Relaxed structures from a DFT study of these cases:
- an O vacancy with added S near the interface of amorphous Al2O3 on amorphous SiO2
- an O vacancy near the interface of amorphous Al2O3 on amorphous SiO2

They can include metastable forms and reference structures, such as a clean host or a free molecule. Learned potentials proposed many of the starting structures, and made any amorphous part.

A periodic cell (Al52O147SSi35, charge +2), relaxed in r2SCAN:
235
Lattice="11 0 0 0 11 0 0 0 24.3453" pbc="T T T"
Al 5.327 0.982 0.069
Al 2.453 2.867 0.1
O 2.854 6.304 0.155
Si 7.102 7.385 0.206
O 0.999 1.919 0.338
O 4.153 8.689 0.316
Si 8.895 5.137 0.393
O 4.02 2.109 0.46
Al 5.989 4.764 0.523
O 2.306 10.255 0.559
Al 0.802 0.184 0.7
Al 10.492 2.794 0.828
O 7.642 4.33 1.121
O 6.031 6.505 1.12
Al 9.836 7.727 1.144
O 9.431 1.512 1.166
O 8.073 8.267 1.216
Al 3.78 10.02 1.534
O 9.539 6.017 1.644
O 1.829 7.952 1.648
O 5.106 0.178 1.693
O 2.592 3.642 1.757
Al 2.35 6.274 1.879
O 5.415 4.028 1.999
Al 4.138 2.889 2.123
O 10.887 3.529 2.399
Al 8.476 1.25 2.535
O 10.48 8.502 2.523
O 0.572 10.844 2.463
O 7.469 10.816 2.741
Al 5.401 6.752 2.831
Al 7.412 9.071 2.781
Al 1.224 9.175 2.785
Al 7.085 4.084 2.947
Al 10.295 5.13 3.003
O 1.204 5.506 2.993
O 5.818 8.42 2.957
O 7.061 2.248 3.099
O 3.664 6.402 3.114
O 3.038 9.877 3.126
Al 5.908 0.834 3.201
Al 1.488 3.64 3.188
O 4.362 1.956 3.609
O 8.704 4.38 3.683
Al 0.268 0.822 3.878
O 6.253 5.548 3.854
O 9.564 1.346 3.955
O 1.576 1.97 3.953
O 8.394 8.454 4.1
Al 10.157 7.996 4.243
O 10.158 6.262 4.36
O 0.909 8.578 4.439
O 2.74 4.004 4.459
Al 3.843 10.304 4.622
Al 2.986 5.712 4.667
O 5.532 10.854 4.656
Al 3.126 2.307 4.978
Al 9.03 5.208 5.308
Al 9.378 2.377 5.37
O 10.768 3.446 5.409
O 0.19 10.864 5.427
O 3.498 8.818 5.55
O 2.982 0.536 5.61
Al 6.112 5.941 5.659
O 4.314 5.68 5.802
O 7.85 6.388 5.785
Al 7.75 8.189 5.768
O 1.893 6.572 5.945
Al 1.829 8.325 5.857
O 8.368 3.632 6.099
O 5.989 7.737 6.125
Al 6.459 0.069 6.21
O 9.84 8.421 6.216
O 7.889 10.005 6.155
Al 9.623 10.373 6.402
Al 1.553 0.089 6.526
O 9.468 1.193 6.707
O 6.528 1.679 6.727
Al 4.649 8.564 6.838
O 3.487 2.994 6.872
O 9.993 5.571 6.881
Al 10.748 4.029 7.025
O 6.082 4.63 6.99
Al 7.083 3.21 7.172
O 5.449 10.081 7.192
Al 4.34 4.591 7.307
O 1.618 9.457 7.293
Al 9.92 7.194 7.549
O 1.351 4.24 7.638
Al 1.76 5.932 7.591
O 1.187 1.37 7.668
Al 2.223 2.76 8.134
O 3.372 5.883 8.245
O 10.124 10.501 8.18
Al 10.45 1.281 8.258
O 8.286 7.55 8.298
O 10.143 3.034 8.39
O 0.542 6.973 8.364
O 3.916 8.779 8.477
Al 5.467 9.791 8.925
O 7.474 3.486 8.963
Al 2.292 9.274 8.992
O 4.569 4.069 9.227
O 7.175 10.456 9.263
Al 9.129 3.83 9.515
Al 7.962 8.925 9.549
S 10.246 9.438 9.506
O 9.472 5.496 9.634
Al 8.007 6.383 9.61
O 4.895 0.297 9.705
O 6.171 8.316 9.77
O 2.018 2.671 9.922
Al 6.105 3.954 10.011
Al 3.484 5.29 9.98
O 2.323 10.727 10.005
O 10.797 1.177 10.165
O 1.684 5.316 10.187
Al 0.656 6.782 10.156
O 2.031 7.979 10.246
Al 6.54 0.711 10.438
O 6.59 5.648 10.388
O 8.185 1.249 10.637
Al 1.599 1.171 10.817
O 8.245 7.644 10.873
O 4.155 6.638 11.001
Al 5.881 7.227 11.139
Al 3.97 10.739 11.107
Si 9.594 1.545 11.209
O 6.046 2.656 11.231
O 9.559 3.317 11.205
Al 1.598 3.887 11.351
O 10.736 7.575 11.393
Si 3.053 7.788 11.535
O 3.909 9.103 11.683
O 3.321 4.079 11.802
O 5.78 10.966 11.893
O 2.994 0.807 12.111
Si 9.331 7.361 12.104
O 0.954 2.338 12.244
O 0.848 4.97 12.527
O 9.219 5.808 12.501
Si 9.181 4.245 12.645
O 9.857 1.089 12.719
Si 6.386 2.976 12.835
O 7.636 3.953 12.831
O 2.251 7.234 12.791
O 6.283 7.662 12.754
O 8.81 8.273 13.311
Si 3.628 3.919 13.415
Si 6.066 0.155 13.487
Si 10.852 2.144 13.499
O 5.235 3.855 13.531
O 6.772 1.615 13.602
Si 1.594 5.938 13.569
Si 3.198 0.929 13.755
O 10.046 3.517 13.759
Si 7.244 8.361 13.845
O 6.949 9.959 14.039
O 3.095 2.513 14.051
O 4.61 0.279 14.166
O 2.881 5.122 14.194
O 2.086 0.041 14.491
O 0.523 6.466 14.637
O 0.19 1.63 14.947
O 7.122 7.679 15.282
Si 1.084 0.499 15.69
Si 10.912 6.483 16.143
O 0.198 10.299 16.221
O 9.715 5.404 16.35
O 10.28 7.939 16.457
O 1.91 1.197 16.85
Si 6.861 7.788 16.88
O 1.13 6.161 17.131
O 5.366 7.258 17.17
Si 10.639 9.252 17.327
O 7.075 9.364 17.319
O 8.152 1.109 17.607
O 1.703 3.652 17.625
O 7.751 6.65 17.599
Si 8.812 5.444 17.72
O 8.185 3.934 17.909
O 3.169 8.264 17.882
Si 1.88 2.148 18.149
O 9.412 9.889 18.129
Si 7.941 10.527 18.116
Si 1.856 5.167 18.166
O 3.409 5.627 18.171
Si 4.193 7.053 18.235
O 0.689 8.874 18.468
Si 7.99 2.454 18.579
O 3.292 1.963 18.912
O 9.775 5.974 18.912
Si 2.196 8.932 18.981
O 0.73 1.64 19.196
O 6.493 2.225 19.193
O 2.611 10.454 19.216
O 1.135 5.205 19.625
O 7.258 10.721 19.581
O 9.026 2.379 19.846
O 4.707 7.187 19.785
Si 3.309 0.706 19.942
O 4.812 0.327 20.25
Si 6.3 0.914 20.152
Si 10.691 5.681 20.218
O 2.342 8.059 20.33
Si 0.763 1.304 20.805
O 9.764 4.647 21.037
Si 3.675 7.453 21.015
O 2.341 1.105 21.205
Si 9.58 3.083 21.213
O 10.91 0.023 21.27
O 10.989 6.809 21.301
O 6.589 1.364 21.65
O 0.062 2.529 21.582
O 3.358 6.136 21.877
O 4.307 8.563 22.007
O 9.841 8.894 22.123
O 8.568 2.808 22.442
Si 10.03 10.439 22.517
Si 10.98 7.812 22.552
O 8.611 0.181 22.702
Si 7.691 1.498 22.805
O 1.475 8.336 22.876
O 2.443 4.034 23.221
Si 3.404 5.315 23.259
Si 5.03 9.119 23.302
O 5.083 10.693 23.325
O 6.452 8.356 23.485
O 4.931 4.85 23.558
O 7.987 6.2 23.855
O 10.484 7.249 23.994
O 10.743 10.439 23.957
O 6.859 1.72 24.177
O 10.007 4.16 24.206
Al 2.354 8.36 24.333

A periodic cell (Al52O147SSi35, charge +3, net moment 1 μB), relaxed in r2SCAN:
235
Lattice="11 0 0 0 11 0 0 0 24.3453" pbc="T T T"
Al 5.33 0.985 0.064
Al 2.458 2.869 0.095
O 2.861 6.3 0.149
Si 7.1 7.374 0.192
O 1.01 1.916 0.349
O 4.159 8.687 0.315
Si 8.899 5.128 0.387
O 4.025 2.112 0.464
Al 5.999 4.76 0.518
O 2.294 10.238 0.566
Al 0.799 0.18 0.703
Al 10.501 2.789 0.833
O 7.651 4.322 1.125
O 6.037 6.5 1.121
Al 9.836 7.724 1.12
O 9.45 1.502 1.184
O 8.075 8.262 1.196
Al 3.779 10.022 1.52
O 9.548 6.016 1.634
O 1.841 7.93 1.65
O 5.105 0.177 1.69
O 2.604 3.666 1.752
Al 2.364 6.252 1.878
O 5.425 4.037 2.007
Al 4.146 2.897 2.118
O 10.893 3.528 2.407
Al 8.48 1.237 2.54
O 10.492 8.49 2.498
O 0.568 10.835 2.468
Al 7.414 9.064 2.749
O 7.467 10.808 2.735
Al 5.407 6.74 2.833
Al 1.238 9.171 2.767
Al 7.092 4.074 2.941
Al 10.303 5.133 2.993
O 1.211 5.506 3.01
O 5.831 8.406 2.973
O 7.069 2.241 3.102
O 3.672 6.387 3.122
O 3.043 9.872 3.119
Al 5.909 0.832 3.191
Al 1.498 3.636 3.182
O 4.371 1.963 3.607
O 8.71 4.38 3.678
Al 0.274 0.824 3.876
O 1.598 1.957 3.924
O 6.275 5.55 3.874
O 9.552 1.305 3.979
O 8.405 8.438 4.066
Al 10.171 7.985 4.207
O 10.152 6.252 4.367
O 0.911 8.577 4.427
O 2.73 4.003 4.476
Al 3.843 10.306 4.609
Al 2.97 5.714 4.672
O 5.532 10.855 4.652
Al 3.131 2.305 4.966
Al 9.002 5.195 5.289
Al 9.373 2.321 5.401
O 10.806 3.315 5.445
O 0.198 10.863 5.441
O 2.992 0.54 5.61
O 3.488 8.831 5.556
Al 6.103 5.941 5.665
Al 7.72 8.201 5.701
O 4.301 5.698 5.814
O 7.866 6.402 5.844
Al 1.82 8.331 5.855
O 1.871 6.58 5.971
O 8.371 3.609 6.087
O 5.985 7.743 6.099
O 7.892 9.995 6.126
Al 6.462 0.07 6.195
O 9.857 8.422 6.197
Al 9.627 10.342 6.37
Al 1.572 0.09 6.526
O 6.546 1.669 6.736
O 9.458 1.135 6.755
Al 4.653 8.57 6.828
O 3.485 2.995 6.885
O 9.999 5.505 6.856
Al 10.769 3.977 7.017
O 6.072 4.628 6.984
Al 7.078 3.212 7.166
O 5.472 10.076 7.193
Al 4.324 4.603 7.312
O 1.615 9.459 7.309
Al 9.888 7.128 7.447
Al 1.73 5.949 7.622
O 1.188 1.353 7.686
O 1.348 4.246 7.656
Al 2.223 2.759 8.14
O 10.121 10.435 8.229
Al 10.461 1.269 8.267
O 3.349 5.888 8.263
O 10.15 3.011 8.403
O 0.464 7.014 8.371
O 8.403 7.605 8.377
O 3.935 8.782 8.473
Al 5.467 9.806 8.924
O 7.485 3.503 8.955
Al 2.328 9.278 8.991
O 4.573 4.082 9.228
O 7.18 10.466 9.29
Al 9.138 3.826 9.515
Al 7.906 8.926 9.601
S 10.26 9.53 9.588
O 4.893 0.305 9.708
O 9.504 5.489 9.659
Al 8.054 6.394 9.659
O 6.165 8.312 9.765
O 1.992 2.666 9.927
Al 6.113 3.973 9.999
Al 3.468 5.276 9.996
O 2.318 10.724 10.012
O 10.783 1.116 10.185
O 1.655 5.313 10.169
Al 0.622 6.764 10.165
O 2.013 7.972 10.221
O 6.609 5.664 10.386
Al 6.528 0.747 10.453
O 8.191 1.254 10.642
Al 1.614 1.17 10.84
O 8.236 7.67 10.91
O 4.144 6.635 11
Al 5.864 7.228 11.147
Al 3.982 10.742 11.121
Si 9.591 1.563 11.233
O 6.053 2.658 11.209
O 9.584 3.319 11.205
Al 1.569 3.887 11.346
O 10.709 7.632 11.369
Si 3.036 7.787 11.517
O 3.905 9.096 11.656
O 3.299 4.096 11.774
O 5.771 10.98 11.9
O 2.997 0.812 12.114
Si 9.329 7.385 12.137
O 0.941 2.335 12.251
O 0.822 4.987 12.508
O 9.233 5.826 12.502
O 9.845 1.094 12.738
Si 9.196 4.261 12.651
Si 6.389 2.995 12.817
O 7.646 3.965 12.793
O 2.216 7.247 12.765
O 6.283 7.685 12.752
O 8.81 8.298 13.335
Si 3.625 3.942 13.39
Si 6.062 0.176 13.498
Si 10.846 2.145 13.523
O 5.234 3.893 13.481
O 6.765 1.64 13.594
Si 1.573 5.951 13.56
Si 3.196 0.948 13.762
O 10.045 3.524 13.767
Si 7.232 8.38 13.859
O 3.103 2.537 14.031
O 6.948 9.98 14.042
O 4.607 0.297 14.175
O 2.871 5.141 14.164
O 2.077 0.063 14.483
O 0.501 6.474 14.624
O 0.184 1.636 14.968
O 7.11 7.688 15.284
Si 1.085 0.499 15.702
Si 10.899 6.484 16.14
O 0.207 10.291 16.222
O 9.7 5.406 16.336
O 10.273 7.941 16.457
O 1.921 1.194 16.854
Si 6.854 7.796 16.887
O 1.127 6.152 17.11
O 5.359 7.266 17.164
Si 10.636 9.251 17.331
O 7.072 9.37 17.322
O 8.144 1.112 17.605
O 1.711 3.65 17.617
O 7.745 6.654 17.596
Si 8.799 5.441 17.709
O 8.169 3.934 17.895
O 3.161 8.268 17.882
O 9.412 9.898 18.126
Si 7.939 10.533 18.119
Si 1.888 2.151 18.151
Si 1.858 5.167 18.152
O 3.408 5.631 18.158
Si 4.189 7.059 18.23
O 0.682 8.867 18.474
Si 7.979 2.458 18.574
O 3.296 1.962 18.919
O 9.768 5.959 18.901
Si 2.19 8.932 18.984
O 0.731 1.65 19.196
O 6.486 2.225 19.197
O 2.599 10.456 19.223
O 1.137 5.209 19.611
O 7.262 10.725 19.587
O 9.023 2.394 19.839
O 4.706 7.19 19.779
Si 3.309 0.703 19.946
Si 6.296 0.913 20.153
Si 10.693 5.683 20.201
O 4.811 0.317 20.252
O 2.34 8.057 20.332
Si 0.766 1.308 20.802
O 9.783 4.653 21.043
Si 3.676 7.453 21.009
O 2.34 1.106 21.209
Si 9.576 3.09 21.207
O 10.905 0.029 21.27
O 10.983 6.828 21.269
O 0.052 2.521 21.588
O 6.579 1.367 21.653
O 3.365 6.135 21.873
O 4.299 8.565 22.006
O 9.843 8.904 22.117
O 8.56 2.819 22.436
Si 10.982 7.81 22.532
Si 10.027 10.451 22.519
O 8.61 0.193 22.703
Si 7.685 1.508 22.802
O 1.472 8.325 22.882
O 2.444 4.033 23.216
Si 3.411 5.309 23.25
Si 5.032 9.117 23.296
O 5.086 10.691 23.328
O 6.45 8.345 23.472
O 4.934 4.84 23.561
O 7.981 6.181 23.849
O 10.461 7.239 23.963
O 10.736 10.438 23.96
O 6.862 1.727 24.18
O 10.014 4.15 24.208
Al 2.367 8.329 24.331

A periodic cell (Al52O147SSi35, charge +1, net moment 1 μB), relaxed in r2SCAN:
235
Lattice="11 0 0 0 11 0 0 0 24.3453" pbc="T T T"
Al 2.357 8.362 0.034
Al 5.335 0.979 0.108
Al 2.48 2.884 0.14
O 2.855 6.314 0.193
Si 7.096 7.382 0.247
O 1.03 1.925 0.356
Si 8.878 5.12 0.388
O 4.16 8.682 0.354
O 4.057 2.137 0.498
Al 5.977 4.777 0.568
O 2.329 10.252 0.586
Al 0.832 0.189 0.729
Al 10.501 2.778 0.825
O 9.43 1.499 1.147
O 7.632 4.315 1.125
O 6.036 6.503 1.172
Al 9.816 7.733 1.201
O 8.056 8.259 1.264
O 9.539 6.002 1.62
Al 3.789 10.002 1.584
O 5.104 0.172 1.721
O 1.824 7.95 1.69
O 2.621 3.662 1.784
Al 2.359 6.272 1.927
O 5.42 4.069 2.069
Al 4.157 2.904 2.176
O 10.903 3.503 2.39
Al 8.486 1.216 2.524
O 0.575 10.841 2.479
O 10.455 8.518 2.575
Al 1.206 9.171 2.833
O 7.468 10.791 2.751
Al 5.419 6.733 2.904
Al 7.388 9.048 2.85
Al 7.109 4.064 2.97
Al 10.311 5.115 2.962
O 1.186 5.485 2.977
O 5.779 8.417 2.979
O 7.07 2.23 3.074
Al 5.916 0.825 3.227
Al 1.496 3.622 3.209
O 3.677 6.373 3.169
O 3.031 9.863 3.162
O 4.401 1.963 3.647
O 8.733 4.342 3.669
Al 0.282 0.832 3.909
O 9.556 1.3 3.937
O 1.646 1.932 3.899
O 6.337 5.567 3.938
O 8.34 8.375 4.15
O 10.11 6.259 4.275
Al 10.139 7.988 4.308
O 2.735 3.999 4.489
O 0.918 8.543 4.474
Al 3.034 5.692 4.744
Al 3.853 10.275 4.653
O 5.543 10.814 4.655
Al 3.144 2.287 5.013
Al 9.08 5.173 5.279
Al 9.355 2.279 5.389
O 10.843 3.199 5.373
O 0.193 10.844 5.434
O 2.983 0.501 5.625
O 3.553 8.763 5.554
Al 6.186 5.912 5.757
O 4.376 5.663 5.854
Al 7.846 8.179 5.889
Al 1.869 8.295 5.874
O 7.972 6.331 6.02
O 1.935 6.551 5.983
O 8.409 3.62 6.085
Al 6.498 0.042 6.192
O 6.066 7.692 6.204
O 9.807 8.303 6.221
O 7.923 9.99 6.176
Al 1.54 0.061 6.547
Al 9.656 10.307 6.525
O 6.539 1.685 6.589
O 10.304 5.476 6.641
O 9.412 1.137 6.732
O 3.522 2.963 6.848
Al 10.847 3.875 6.946
Al 4.697 8.539 6.854
O 6.108 4.609 7.084
Al 7.121 3.165 7.166
O 5.484 10.069 7.193
O 1.694 9.421 7.29
Al 4.323 4.582 7.358
O 1.225 1.379 7.647
O 1.399 4.192 7.634
Al 1.65 5.914 7.623
Al 9.735 6.876 7.551
Al 2.278 2.734 8.147
O 10.315 10.436 8.176
Al 10.476 1.216 8.256
O 10.151 2.995 8.323
O 3.286 5.857 8.295
O 8.309 7.825 8.309
O 0.385 6.962 8.417
O 3.967 8.766 8.499
O 9.022 5.52 8.861
Al 5.487 9.809 8.932
O 7.456 3.28 8.971
Al 2.353 9.316 8.973
O 4.487 3.995 9.19
O 7.163 10.491 9.314
Al 9.127 3.861 9.403
Al 7.704 6.481 9.378
O 4.883 0.295 9.689
Al 7.942 8.969 9.668
O 6.195 8.284 9.777
O 2.002 2.702 9.912
Al 6.066 3.873 9.911
Al 3.408 5.201 10.042
O 2.321 10.752 9.997
O 10.819 1.196 10.129
O 1.596 5.339 10.233
O 6.404 5.615 10.222
Al 0.661 6.823 10.17
O 1.967 8.054 10.233
S 9.992 9.6 10.369
Al 6.537 0.778 10.451
Al 1.591 1.218 10.795
O 8.221 1.242 10.84
O 8.141 7.381 10.877
O 9.905 4.01 10.966
O 4.093 6.648 10.987
Si 9.632 0.569 11.083
O 5.896 2.512 11.085
Al 5.843 7.172 11.145
Al 3.966 10.766 11.099
Al 1.39 3.907 11.359
O 10.628 7.206 11.458
Si 3.019 7.813 11.51
O 3.23 4.128 11.716
O 3.872 9.125 11.662
O 5.764 10.958 11.883
O 3.012 0.856 12.094
O 0.917 2.308 12.209
O 7.624 3.903 12.175
Si 9.2 7.193 12.153
Si 9.189 4.265 12.408
O 10.062 0.659 12.636
Si 6.409 2.972 12.609
O 0.847 4.893 12.724
O 2.174 7.263 12.738
O 6.197 7.697 12.753
O 9.064 5.782 12.907
O 8.726 8.321 13.204
Si 10.734 1.982 13.33
O 5.301 3.931 13.287
Si 3.676 3.999 13.295
Si 6.07 0.222 13.458
O 6.795 1.688 13.504
O 9.73 3.221 13.485
Si 1.644 5.959 13.602
Si 3.219 1.028 13.725
Si 7.19 8.41 13.809
O 3.162 2.619 13.993
O 6.929 10.014 14.034
O 3.038 5.237 14.12
O 4.632 0.386 14.165
O 2.111 0.157 14.487
O 0.664 6.524 14.735
O 0.099 1.643 14.843
O 7.092 7.732 15.257
Si 1.036 0.587 15.627
Si 10.97 6.54 16.19
O 0.225 10.338 16.184
O 9.802 5.428 16.392
O 10.288 7.985 16.461
O 1.803 1.321 16.809
Si 6.884 7.828 16.86
O 1.149 6.282 17.246
O 5.403 7.293 17.219
Si 10.664 9.312 17.303
O 7.109 9.402 17.302
O 8.159 1.162 17.599
O 1.71 3.749 17.64
O 7.797 6.69 17.553
Si 8.854 5.488 17.726
O 8.212 3.983 17.92
O 3.216 8.33 17.919
Si 1.854 2.23 18.125
O 9.443 9.962 18.11
Si 7.962 10.575 18.097
Si 1.87 5.241 18.23
O 3.427 5.687 18.239
Si 4.225 7.109 18.281
O 0.71 8.927 18.45
Si 8.007 2.5 18.58
O 3.286 1.996 18.844
O 9.775 6.028 18.95
Si 2.204 8.976 18.995
O 0.727 1.74 19.203
O 6.512 2.274 19.204
O 2.585 10.505 19.245
O 7.266 10.758 19.558
O 1.135 5.229 19.684
O 9.038 2.408 19.85
O 4.724 7.238 19.835
Si 3.308 0.773 19.911
Si 6.31 0.948 20.14
O 4.812 0.382 20.203
Si 10.684 5.714 20.256
O 2.34 8.088 20.341
Si 0.779 1.381 20.805
Si 3.666 7.485 21.05
O 9.737 4.68 21.052
O 10.958 0.073 21.248
O 2.367 1.213 21.181
Si 9.564 3.115 21.226
O 10.986 6.82 21.358
O 0.046 2.57 21.609
O 6.587 1.349 21.651
O 3.357 6.16 21.908
O 4.293 8.591 22.044
O 9.888 8.949 22.095
O 8.527 2.843 22.433
Si 10.079 10.491 22.499
Si 10.987 7.854 22.584
O 8.654 0.225 22.676
Si 7.691 1.507 22.804
O 1.497 8.334 22.909
O 2.455 4.045 23.252
Si 3.403 5.335 23.292
Si 5.029 9.124 23.343
O 5.09 10.697 23.356
O 6.446 8.348 23.517
O 4.932 4.872 23.593
O 7.97 6.2 23.87
O 10.797 10.493 23.929
O 10.455 7.338 24.025
O 6.867 1.705 24.181
O 9.994 4.145 24.203

A periodic cell (Al52O147SSi35, charge +4), relaxed in r2SCAN:
235
Lattice="11 0 0 0 11 0 0 0 24.3453" pbc="T T T"
Al 5.319 0.979 0.082
Al 2.453 2.87 0.106
O 2.846 6.312 0.148
Si 7.094 7.369 0.198
O 1.004 1.908 0.345
O 4.176 8.684 0.321
Si 8.869 5.108 0.384
O 4.019 2.114 0.469
Al 5.965 4.758 0.529
O 2.323 10.233 0.557
Al 0.836 0.17 0.705
Al 10.494 2.774 0.826
O 7.621 4.312 1.115
O 6.025 6.496 1.12
Al 9.818 7.715 1.145
O 9.413 1.504 1.171
O 8.063 8.255 1.208
O 9.546 5.996 1.61
Al 3.792 9.999 1.55
O 5.101 0.175 1.698
O 1.84 7.937 1.651
O 2.587 3.654 1.761
Al 2.348 6.254 1.885
O 5.401 4.038 2.019
Al 4.128 2.89 2.137
O 10.874 3.509 2.397
O 10.486 8.481 2.513
O 0.571 10.828 2.46
Al 8.47 1.233 2.555
O 7.46 10.805 2.74
Al 5.391 6.742 2.839
Al 7.397 9.062 2.769
Al 1.232 9.159 2.789
Al 7.071 4.071 2.946
Al 10.291 5.125 2.983
O 1.168 5.491 2.965
O 5.802 8.414 2.952
O 7.059 2.241 3.101
O 3.654 6.38 3.131
O 3.034 9.866 3.134
Al 5.899 0.832 3.208
Al 1.481 3.628 3.195
O 4.365 1.961 3.62
O 8.697 4.39 3.656
Al 0.278 0.807 3.882
O 1.587 1.955 3.936
O 6.268 5.551 3.872
O 9.561 1.308 3.97
O 8.389 8.424 4.074
Al 10.159 7.98 4.23
O 10.145 6.241 4.357
O 0.909 8.557 4.44
O 2.716 4.006 4.473
Al 3.842 10.294 4.629
Al 2.992 5.707 4.702
O 5.53 10.844 4.657
Al 3.128 2.306 4.988
Al 9.015 5.171 5.296
Al 9.376 2.313 5.405
O 10.779 3.359 5.418
O 0.197 10.848 5.438
O 2.986 0.532 5.613
O 3.495 8.811 5.561
Al 6.115 5.932 5.68
Al 7.734 8.189 5.729
O 4.32 5.681 5.824
O 7.872 6.383 5.831
Al 1.826 8.318 5.867
O 1.884 6.565 5.976
O 8.354 3.595 6.062
O 5.994 7.73 6.11
O 7.897 9.99 6.133
Al 6.464 0.058 6.203
O 9.847 8.404 6.196
Al 9.628 10.337 6.388
Al 1.568 0.079 6.532
O 6.546 1.661 6.73
O 9.47 1.136 6.752
Al 4.657 8.554 6.84
O 3.493 2.985 6.874
O 9.998 5.501 6.858
Al 10.784 3.98 7.015
O 6.086 4.621 6.997
Al 7.084 3.199 7.17
O 5.47 10.064 7.192
Al 4.34 4.588 7.33
O 1.616 9.45 7.309
Al 9.897 7.121 7.469
O 1.366 4.236 7.643
Al 1.75 5.938 7.636
O 1.19 1.354 7.678
Al 2.236 2.748 8.142
O 10.129 10.436 8.223
Al 10.466 1.266 8.275
O 3.369 5.881 8.268
O 10.155 3.013 8.391
O 0.479 7.002 8.367
O 8.384 7.593 8.354
O 3.934 8.776 8.478
Al 5.47 9.801 8.926
O 7.492 3.49 8.954
Al 2.327 9.276 8.995
O 4.574 4.062 9.226
O 7.182 10.463 9.281
Al 9.144 3.825 9.51
O 9.498 5.491 9.644
Al 8.042 6.389 9.646
Al 7.919 8.925 9.591
S 10.256 9.511 9.586
O 4.898 0.304 9.704
O 6.172 8.307 9.758
O 1.999 2.664 9.924
Al 6.119 3.961 9.997
Al 3.477 5.265 10.006
O 2.323 10.726 10.008
O 10.791 1.128 10.182
O 1.659 5.31 10.159
Al 0.629 6.767 10.166
O 2.017 7.97 10.224
Al 6.535 0.741 10.448
O 6.604 5.655 10.38
O 8.196 1.25 10.638
Al 1.617 1.168 10.838
O 8.237 7.661 10.899
O 4.147 6.632 11.002
Al 5.868 7.225 11.14
Al 3.987 10.743 11.116
Si 9.594 1.559 11.229
O 6.057 2.653 11.21
O 9.586 3.319 11.202
Al 1.571 3.887 11.34
O 10.713 7.628 11.369
Si 3.044 7.789 11.517
O 3.913 9.097 11.652
O 3.302 4.1 11.769
O 5.779 10.977 11.897
O 3.004 0.813 12.109
Si 9.328 7.38 12.127
O 0.949 2.339 12.249
O 0.828 4.992 12.501
O 9.237 5.824 12.5
Si 9.197 4.259 12.645
O 9.853 1.096 12.736
O 6.281 7.682 12.747
Si 6.393 2.993 12.816
O 7.648 3.965 12.795
O 2.224 7.253 12.768
O 8.81 8.292 13.329
Si 3.629 3.942 13.385
Si 6.069 0.176 13.492
Si 10.851 2.151 13.516
O 5.237 3.89 13.48
O 6.773 1.638 13.595
Si 1.582 5.954 13.55
Si 3.207 0.951 13.754
O 10.051 3.529 13.764
Si 7.233 8.382 13.844
O 3.104 2.538 14.029
O 6.951 9.979 14.044
O 4.615 0.301 14.173
O 2.873 5.141 14.163
O 2.09 0.065 14.482
O 0.508 6.478 14.62
O 0.19 1.643 14.965
O 7.108 7.691 15.277
Si 1.094 0.507 15.688
Si 10.905 6.494 16.126
O 0.223 10.295 16.217
O 9.706 5.417 16.34
O 10.271 7.945 16.463
O 1.92 1.195 16.857
Si 6.856 7.812 16.869
O 1.125 6.172 17.113
O 5.358 7.297 17.178
Si 10.642 9.263 17.318
O 7.077 9.382 17.314
O 8.131 1.128 17.597
O 1.716 3.663 17.611
O 7.736 6.668 17.596
Si 8.796 5.457 17.698
O 8.16 3.952 17.893
O 3.149 8.264 17.899
Si 1.894 2.164 18.137
Si 1.86 5.18 18.14
O 9.418 9.92 18.113
Si 7.942 10.543 18.104
O 3.413 5.639 18.158
Si 4.192 7.062 18.242
O 0.674 8.882 18.483
Si 7.978 2.475 18.557
O 3.299 1.972 18.916
O 9.746 5.969 18.912
Si 2.179 8.944 18.994
O 0.735 1.682 19.196
O 6.49 2.236 19.202
O 2.602 10.464 19.227
O 1.14 5.232 19.602
O 7.268 10.732 19.578
O 9.022 2.413 19.824
O 4.698 7.198 19.792
Si 3.309 0.718 19.944
Si 6.295 0.91 20.14
Si 10.7 5.702 20.191
O 4.811 0.322 20.252
O 2.332 8.073 20.348
Si 0.771 1.325 20.791
O 9.8 4.661 21.037
Si 3.671 7.458 21.025
O 10.896 0.047 21.248
O 2.339 1.117 21.207
Si 9.571 3.1 21.194
O 10.978 6.838 21.276
O 6.58 1.384 21.638
O 0.034 2.517 21.599
O 3.341 6.139 21.877
O 4.287 8.57 22.022
O 9.852 8.928 22.101
O 8.527 2.841 22.404
Si 10.979 7.828 22.531
Si 10.033 10.477 22.507
O 8.616 0.218 22.697
Si 7.674 1.52 22.805
O 1.47 8.345 22.886
O 2.421 4.037 23.226
Si 3.392 5.31 23.255
Si 5.045 9.118 23.304
O 5.121 10.693 23.322
O 6.458 8.336 23.465
O 4.914 4.839 23.559
O 7.985 6.186 23.846
O 10.752 10.47 23.939
O 10.46 7.29 23.968
O 6.848 1.736 24.171
O 9.976 4.121 24.188
Al 2.385 8.326 24.34
